Calculated properties

With r2SCAN+D3(BJ)-ATM, we obtain for a neutral Cu vacancy (next to 6 Al and 6 Cu) in Ag2Cu3Al2 in R3m (28-atom cell) an electronic density of states near the Fermi level (within about 0.4 eV) of 0.295 states/eV per atom.
With r2SCAN, we obtain for the point defect Pb<sub>Sc</sub> (site 1 of 3) in trigonal InN<sub>2</sub>Sc in P3m1, No. 156 (1 in 9) (remark: doubtful: the moment doesn't fit the electron count, so bands are partly filled on this k-mesh) a calculated largest energy gap near the Fermi level of 0.739 eV and a calculated electronic gap between occupied and empty levels of 0.000 eV.
Calculations on CuAgAu2In2Al2Te8 in C2 with SCAN+rVV10 (remark: doubtful: it includes the strain energy of another functional's geometry) yield a ΔE<sub>mix</sub> vs. I-4 CuAuInAlTe<sub>4</sub> and I-4 AgAuInAlTe<sub>4</sub> of 2.373 meV/atom.
With r2SCAN, we obtain for orthorhombic IrLa<sub>2</sub>Pd in Amm2, No. 38 a V/N of 24.6 Å³ per atom.
Calculations on rhombohedral Ag<sub>3</sub>Se<sub>3</sub>Sr in R-3, No. 148 with r2SCAN yield a unit cell dimension a of 7.539 Å and a length of lattice vector c of 21.92 Å.
With SevenNet-l3i5 (machine-learned potential), we obtain for rhombohedral Li<sub>2</sub>Na<sub>2</sub>P<sub>2</sub>Sr in R-3m, No. 166 a formation energy from the elements of -0.68 eV atom⁻¹.
With PBEsol+DMFT, we obtain for the point defect Ni<sub>Au</sub> in tetragonal AgAu<sub>2</sub>Pd<sub>9</sub> in P4/mmm, No. 123 (1 in 4) a maximum long-time d-shell magnetic moment in the paramagnetic phase of 0.871 μB and a maximum instantaneous local moment of a d shell of 1.017 μB.
With r2SCAN, we obtain for Zr10Mo10B2C13 in P1 (middle pair) an electronic density of states near the Fermi level (within about 0.4 eV) of 0.435 states/eV per atom.
Calculations on Y4LuP5 in I4/m with r2SCAN yield a V/N of 22.6 Å³ per atom.
Calculations on the point defect Cd<sub>Mg</sub> in tetragonal LaMgSn<sub>2</sub> in I-42m, No. 121 (1 in 8) with HSE06 yield an energy of substitution of 0.30 eV.
Calculations on the (110) surface of Hf3FeRh2 in P4/mmm (8.8 Å film) with PBEsol yield a γ<sub>surf</sub> of 1.86 J m-2.
Calculations on orthorhombic Pb<sub>3</sub>STe<sub>3</sub>Zn in Amm2, No. 38 with PET-OMAD-S (machine-learned potential) yield a bulk elastic modulus of 34 GPa.
With r2SCAN, we obtain for Al substituting for Po in Cs2PoAt6 in Fm-3m (1 in 4) a unit cell dimension a of 12.16 Å, an average distance from the dopant site to its 6 nearest neighbors of 2.885 Å and a change in cell volume per atom of -2.625 %.
Calculations on the point defect B<sub>C</sub> in hexagonal C<sub>2</sub>SSiTi<sub>4</sub> in P-6m2, No. 187 (1 in 8) with r2SCAN yield an energy of substitution of 0.99 eV.
Calculations on a slab cut parallel to the (010) plane of LaNi<sub>2</sub>Zn<sub>5</sub> (about 7 Å thick (on the ordered crystal's own axes), with Hg for the outermost Zn) with optB88-vdW yield a work function Φ of 4.16 eV.
Calculations on the rhombohedral Al<sub>3</sub>InN<sub>4</sub>(11-20) surface in R3m, No. 160 (6.4 Å film) with PBEsol yield a calculated direct band gap of 1.456 eV.